Computed values

When the (10-10) surface of Sc2Ni3Si (P63/mmc) (12.8 Å film) is calculated with HSE12, the calculated band gap E_g is 0.00 eV.
When Sr5Se4Te (I4/m) is calculated with GW (G0W0@r²SCAN), the calculated band gap E_g is 3.42 eV.